Simulation summary

Compound & Symmetry & Case & Functional & Remark & Formation energy [eV] \\
\hline
SrPbTi$_2$O$_6$ & Amm2, orthorhombic & neutral vacancy on the O sublattice (site 2 of 4), 30-atom simulation cell, with respect to the elemental phases & optB86b-vdW & doubtful: it includes the strain energy of another functional's geometry & 5.15 \\
matlockite-type BaFCl & P4/nmm & neutral Cl vacancy, 24-atom cell, from the pure elements & r2SCAN meta-GGA & doubtful: it includes the strain energy of another functional's geometry & 4.90 \\
Hf$_2$AgCd & P4mm, tetragonal & neutral Cd self-interstitial, 32-atom supercell at -1.5% equibiaxial strain parallel to (001), pure elements as reservoirs & vdW-DF-C09 & doubtful: it includes the strain energy of another functional's geometry & 2.92 \\
Sn$_4$Ge$_7$Si & P3m1, trigonal & neutral antisite Ge on the Sn sublattice (site 1 of 4), 36-atom simulation cell, with respect to the elemental phases & PET-OMAD-S (machine-learned potential) & - & -0.09 \\
HgTaO3 & Pm-3m & neutral O vacancy, 40-atom cell, from the pure elements & vdW-DF2 & doubtful: it includes the strain energy of another functional's geometry & 4.38 \\
BaCaSb4 & Pm & neutral Ca-on-Sb antisite (site 1 of 4), 24-atom cell, from the pure elements & revPBE+D3(BJ) & doubtful: it includes the strain energy of another functional's geometry & -0.09 \\
TaSiCSn & Pmm2, orthorhombic & neutral vacancy on the Sn sublattice, 32-atom simulation cell, with respect to the elemental phases & DFT (PBEsol) & doubtful: it includes the strain energy of another functional's geometry & 0.62 \\
HfZrSi$_2$O$_8$ & I-4m2, tetragonal & neutral antisite Hf on the Si sublattice (site 2 of 2), 36-atom simulation cell, with respect to the elemental phases & r2SCAN meta-GGA & doubtful: it includes the strain energy of another functional's geometry & 1.10 \\
Sb$_2$STe$_2$ & P1, triclinic & neutral antisite Te on the S sublattice (site 1 of 3), 30-atom simulation cell, with respect to the elemental phases & PBE+D3 & - & 0.13 \\
Au$_2$InSnSb$_2$ & R3m, rhombohedral & neutral antisite Au on the Sn sublattice, 24-atom simulation cell, with respect to the elemental phases & PET-OMat-S (machine-learned potential) & - & 0.03 \\
Ge2SbAlTe5 & P3m1 & neutral Li interstitial, 36-atom cell, from the pure elements & PET-OMat-S (machine-learned potential) & doubtful: it includes the strain energy of another functional's geometry & -1.11 \\
Sn7Si & P-43m & neutral Si vacancy, 32-atom cell, Sn-rich & DFT (PBE) & - & 1.17 \\
RuNi & R-3m & neutral Ru vacancy, 32-atom cell, Ru-rich & rSCAN & doubtful: it includes the strain energy of another functional's geometry & 1.62 \\
InGa$_3$O$_6$ & Cm, monoclinic & neutral vacancy on the O sublattice (site 1 of 6), 30-atom simulation cell, with respect to the elemental phases & RPBE & doubtful: it includes the strain energy of another functional's geometry & 3.56 \\
Co$_2$NiSi$_6$ & Immm, orthorhombic & neutral vacancy on the Si sublattice (4-fold site), 36-atom simulation cell, with respect to the elemental phases & r2SCAN meta-GGA & - & 2.33 \\
niobium oxyphosphate & P4/nmm, tetragonal & neutral vacancy on the O sublattice (next to 1 Nb), 28-atom simulation cell, with respect to the elemental phases & optB88-vdW & doubtful: it includes the strain energy of another functional's geometry & 6.02 \\
L12 MnPt$_3$ & - & neutral vacancy on the Pt sublattice, 32-atom supercell, Mn-rich conditions & PET-OMat-S (machine-learned potential) & - & 1.16 \\
WMoS$_2$Se$_2$ & P-6m2, hexagonal & neutral vacancy on the Mo sublattice, 24-atom simulation cell, with respect to the elemental phases & PET-OMat-S+D3(BJ) (machine-learned potential) & - & 6.46 \\
Zr$_2$GeSiO$_8$ & I-4, tetragonal & neutral vacancy on the O sublattice (next to 1 Si), 24-atom simulation cell, with respect to the elemental phases & DFT (PBE) & doubtful: it includes the strain energy of another functional's geometry & 5.56 \\
NbIr$_2$BiS$_8$ & - & neutral iridium monovacancy (site 2 of 2) in a sheet, 36-atom host supercell, chemical potentials taken from the elemental phases & r2SCAN meta-GGA & - & 4.14 \\
MgAl2 & P-3m1 & neutral Al vacancy, 27-atom cell, Al-rich & DFT-LDA & - & 0.88 \\
Sr$_2$PdO$_3$ & Immm, orthorhombic & neutral vacancy on the Pd sublattice, 30-atom supercell at +3.6% equibiaxial strain parallel to (001), pure elements as reservoirs & vdW-DF & doubtful: it includes the strain energy of another functional's geometry & 1.87 \\
C$_2$As$_2$Te & P-3m1, trigonal & neutral vacancy on the C sublattice, 35-atom simulation cell, with respect to the elemental phases & PBE+D3(BJ) & - & -1.37 \\
LiLa$_4$AuO$_8$ & Cmmm, orthorhombic & neutral vacancy on the La sublattice (site 2 of 2), 28-atom simulation cell, with respect to the elemental phases & MACE-MPA-0 (machine-learned potential) & - & 11.92 \\